First-principles data

ordered Mg0.5Hg0.5Sb (P21/c) by r²SCAN => bulk modulus 41 GPa
Bi3S4Cl (P21/m) by r²SCAN => D_calc 4.97 g cm⁻³, ΔE vs. competing phases 32 meV atom⁻¹, cohesion energy 3.00 eV/atom
La2C3 (I-43d) by r2SCAN, for the best-conducting or the mean polarisation (remark: above a zero of ε1 at 2.11 eV that is too damped to count) => lowest plasmon energy ħω_p (highest-conductivity or averaged polarization) 12.84 eV
Tl2CdSiTe4 (I-42m), temperature: 600, bands: hse06, carriers: electrons, doping: 19 by AMSET without the carriers' screening of phonons (r2SCAN's bands fitted to HSE06's, with spin-orbit coupling) => Seebeck coefficient calculated with AMSET at 600 K and an electron concentration of 10¹⁹ cm⁻³ -352 μV K⁻¹, peak n-type thermoelectric power factor S²σ at 600 K from AMSET 7.7 μW/(cm K²), AMSET-calculated best-axis power factor (PF) at 600 K, maximized over electron concentration 10.5 μW/(cm K²), n-type power factor anisotropy at 600 K (AMSET, best-axis peak over worst-axis value at the same doping) 1.6, maximum n-type thermoelectric figure of merit at 600 K for an assumed κ_L 0.30